Simulation summary

Compound & Space group & Method & Remark & Result \\
\hline
Ag₂SnSeS₂ & Cmc2₁ & r2SCAN+SOC & The undoped crystal's own electrons and holes change the coefficient by 10 μV/K or more up to 10¹⁹ per cm³ at 600 K and up to 10²⁰ at 900 K, and the second set's often at heavier doping and lower temperature too. Those values, of which some even have their sign reversed, hang on the gap, and on giving electrons and holes the same relaxation time. r2SCAN usually makes a gap too narrow. HSE06 gives these bands a gap of 1.04 eV & σ_c/τ (undoped, 300 K) 0.00052 ×10¹⁸ per Ω m s; σ_c/τ (undoped, 600 K) 0.11 ×10¹⁸ per Ω m s; σ_c/τ (undoped, 900 K) 0.78 ×10¹⁸ per Ω m s \\
MgHgSn2As4 & I-4 & r2SCAN+SOC & The undoped crystal's own electrons and holes change the coefficient by 10 μV/K or more up to 10¹⁸ per cm³ at 300 K, up to 10¹⁹ at 600 K and up to 10²⁰ at 900 K, and the second set's often at heavier doping and lower temperature too. Those values, of which some even have their sign reversed, hang on the gap, and on giving electrons and holes the same relaxation time. r2SCAN usually makes a gap too narrow. HSE06 gives these bands a gap of 0.41 eV & undoped electrical conductivity over relaxation time at room temperature 0.12 ×10¹⁸ per Ω m s; undoped electrical conductivity over relaxation time at 600 K 0.64 ×10¹⁸ per Ω m s; undoped electrical conductivity over relaxation time at 900 K 1.5 ×10¹⁸ per Ω m s \\
niobium diphosphide (NbP₂) & C2/m & r2SCAN+SOC & The undoped crystal's own electrons and holes change the coefficient by 10 μV/K or more up to 10²⁰ per cm³ at 300 K, up to 10²¹ at 600 K and up to 10²¹ at 900 K, and the second set's often at heavier doping and lower temperature too. Those values, of which some even have their sign reversed, hang on the overlap, and on giving electrons and holes the same relaxation time. r2SCAN can close a real gap. HSE06 gives these bands no gap & undoped electrical conductivity over relaxation time along the third principal axis at room temperature 9.9 ×10¹⁸ per Ω m s; undoped electrical conductivity over relaxation time along the third principal axis at 600 K 12 ×10¹⁸ per Ω m s; undoped electrical conductivity over relaxation time along the third principal axis at 900 K 17 ×10¹⁸ per Ω m s \\
Sr₄N₂S & Cmcm & r2SCAN+SOC & The undoped crystal's own electrons and holes change the coefficient by 10 μV/K or more up to 10¹⁹ per cm³ at 900 K, and the second set's often at heavier doping and lower temperature too. Those values, of which some even have their sign reversed, hang on the gap, and on giving electrons and holes the same relaxation time. r2SCAN usually makes a gap too narrow. HSE06 gives these bands a gap of 1.32 eV & σ_aa/τ at zero doping and T = 600 K 0.0013 ×10¹⁸ per Ω m s; σ_aa/τ at zero doping and T = 900 K 0.040 ×10¹⁸ per Ω m s; relaxation-time-normalized electrical conductivity of the undoped crystal parallel to the b axis at 600 K 0.0011 ×10¹⁸ per Ω m s; relaxation-time-normalized electrical conductivity of the undoped crystal parallel to the b axis at 900 K 0.034 ×10¹⁸ per Ω m s; σ_c/τ (undoped, 600 K) 0.0011 ×10¹⁸ per Ω m s; σ_c/τ (undoped, 900 K) 0.037 ×10¹⁸ per Ω m s \\